{"formula": "Zn(NH3)2Cl2", "sg": "Ima2", "xc": "r2SCAN+rVV10", "electron effective mass m* [m0]": 0.42}
{"formula": "Sr3AsP2", "sg": "P-62m", "xc": "r2SCAN+rVV10", "electron effective mass m* [m0]": 0.33}
{"formula": "scandium oxide Sc2O3", "sg": "R-3", "xc": "r2SCAN", "electron effective mass m* [m0]": 1.60}
{"formula": "Ca3H5Br", "sg": "Cmcm", "xc": "r2SCAN", "electron effective mass m* [m0]": 0.77}
{"formula": "Ba2GeS5", "sg": "Cm", "xc": "r2SCAN+rVV10", "electron effective mass m* [m0]": 0.97}
{"formula": "NiRbAsBr6", "sg": "P312", "xc": "r2SCAN+U+rVV10", "electron effective mass m* [m0]": 17.00}
{"formula": "BaFeCl4", "sg": "I4122", "xc": "r2SCAN+U+rVV10", "electron effective mass m* [m0]": 40.00}
{"formula": "zinc tungsten oxide ZnWO4", "sg": "C2/c", "xc": "r2SCAN+rVV10", "electron effective mass m* [m0]": 3.00}
{"formula": "RbN2H6F", "sg": "C2/c", "xc": "r2SCAN", "electron effective mass m* [m0]": 0.50}
{"formula": "bismuth gallium aluminum selenide BiGaAl2Se6", "sg": "C2/c", "xc": "r2SCAN+rVV10", "electron effective mass m* [m0]": 0.61}
{"formula": "C15H10Br4N2", "sg": "P-1", "xc": "r2SCAN+rVV10", "electron effective mass m* [m0]": 25.00}
{"formula": "ErI3", "sg": "C2/m", "xc": "r2SCAN+rVV10", "electron effective mass m* [m0]": 0.78}
{"formula": "C4H10Cl4NbS2", "sg": "P21", "xc": "r2SCAN+rVV10", "electron effective mass m* [m0]": 33.00}
{"formula": "HgSr2O2At2", "sg": "C2/m", "xc": "r2SCAN+rVV10", "electron effective mass m* [m0]": 0.33}
{"formula": "TlAtO3", "sg": "R3m", "xc": "r2SCAN", "electron effective mass m* [m0]": 0.39}
{"formula": "PdTeBrCl", "sg": "P-1", "xc": "r2SCAN+rVV10", "electron effective mass m* [m0]": 0.64}
{"formula": "thallium lead neptunium sulfide Tl3Pb2NpS6", "sg": "C2/m", "xc": "r2SCAN+rVV10", "electron effective mass m* [m0]": 3.80}
{"formula": "lanthanum copper scandium selenide La2CuScSe5", "sg": "Cmc21", "xc": "r2SCAN", "electron effective mass m* [m0]": 1.30}
{"formula": "lithium chromium oxide Li3CrO4", "sg": "P212121", "xc": "r2SCAN+U", "electron effective mass m* [m0]": 22.00}
{"formula": "Ba3Dy4O9", "sg": "R32", "xc": "r2SCAN", "electron effective mass m* [m0]": 0.80}
{"formula": "calcium gallium nitride Ca6GaN5", "sg": "P63/mcm", "xc": "r2SCAN", "electron effective mass m* [m0]": 0.40}
{"formula": "Ca2VWO6", "sg": "I4/m", "xc": "r2SCAN+U", "electron effective mass m* [m0]": 4.20}
{"formula": "rubidium sodium protactinium telluride Rb2NaPaTe4", "sg": "P2/m", "xc": "r2SCAN+rVV10", "electron effective mass m* [m0]": 8.90}
{"formula": "rubidium lithium gallium fluoride Rb2LiGa3F12", "sg": "R-3m", "xc": "r2SCAN", "electron effective mass m* [m0]": 0.57}